Calculated properties

When ZrIrPb (P6̄2m, no. 189) is calculated with r2SCAN+SOC, the ΔE_f is -0.47 eV per atom. We ran r2SCAN on CdHgZn₂S₄ (I4̄2m, no. 121) (+2% [001] uniaxial strain, lateral dimensions fixed) and found that its calculated smallest direct gap is 1.321 eV. When Mn₅Fe₃ (Cmmm, no. 65) is calculated with PBEsol, the calculated band gap is 0.00 eV. When Mn3B4 (Immm) (+2% biaxial strain in the (010) plane, other dimensions held) is calculated with PBEsol, the density of states N(E) averaged over approximately E_F ± 0.2 eV is 0.615 states/eV per atom, the spin polarisation in the vicinity of the Fermi level is 17.68 %, the maximum site-projected spin moment is 1.857 Bohr magnetons, the energy relative to the unstrained structure is 10.71 meV/atom and the mean in-plane stress (negative in compression) is 10.90 GPa. As measured, unstrained Mn3B4 (orthorhombic, Immm) has an ordered moment of 2.92 μB (for Mn, 4.2 K, Mn I site). We ran HSE06 on Ba2ZnPBi (Cmc21) (on the lattice of Ba2ZnAsBi) and found that its calculated band gap is 0.00 eV. We ran r2SCAN on Mg₃Y₃RhAgZn (P6̄, no. 174) and found that its ΔE_f is -0.44 eV per atom. When CoPtAgAl₃ (I4/mmm, no. 139) is calculated with HSE06, the total magnetic moment per atom is 0.24 μ_B/atom. We ran MACE-MPA-0 (machine-learned potential) on SrHfP₂O₈ (P3̄, no. 147) and found that its ΔE_f is -3.02 eV per atom. We ran r2SCAN on Ti₅VSn₂O₂ (Amm2, no. 38) (9 GPa) and found that its mean atomic volume is 13.9 Å³/atom. When Pd2Au3In2 (C2/m) is calculated with HSE06, the Debye temperature Θ_D from the average sound velocity is 189.9 K. When RhNi6Au (P4/mmm) is calculated with optPBE-vdW, the density of states N(E) averaged over approximately E_F ± 0.2 eV is 1.495 states/eV per atom, the spin polarisation in the vicinity of the Fermi level is -54.84 % and the maximum site-projected spin moment is 0.766 Bohr magnetons. When Hf₂Ti₇C₆ (P1, no. 1) is calculated with PBEsol, the density of states N(E) averaged over approximately E_F ± 0.4 eV is 0.556 states/eV per atom. When cesium hexachlorostannate (Cs₂SnCl₆) (I4/mmm, no. 139) (initially P4/mnc) is calculated with r2SCAN, the ΔE_f is -1.78 eV per atom. When NaLi₂AcP₂ (P3̄m1, no. 164) (uniaxially strained by +1.6% along [0001]) is calculated with HSE06, the lattice parameter a is 4.378 angstrom, the length of lattice vector c is 7.340 angstrom, the mass per unit volume is 4.441 g/cm³, the average nearest-neighbour interatomic distance is 2.732 angstrom, the d_min(P–first shell) is 2.620 angstrom and the d_max from P to its first coordination shell is 3.161 angstrom. When CuSiP₂ (I4̄2d, no. 122) is calculated with r2SCAN+SOC, the density of states N(E) averaged over approximately E_F ± 0.2 eV is 0.543 states/eV per atom. We ran DD-PBE0 on RbAgC₂ (P4₂/mmc, no. 131) and found that its calculated smallest direct gap is 4.609 eV.